First-principles data

Within r²SCAN, YBiO3 (R-3) is found to have a number of electrons in occupied 2p states per O atom of 5.0 and a centre of gravity of the occupied O 2p states with respect to the top of the valence band of -2.31 eV.
PtRh2YB (P4/mmm, tetragonal) was studied in r²SCAN, where its 400–700 nm absorption cross section per volume of a sphere in water in the small-particle limit equals 12 μm²/μm³ and its 700–1350 nm absorption cross section per volume of a sphere in water in the small-particle limit equals 2.3 μm²/μm³.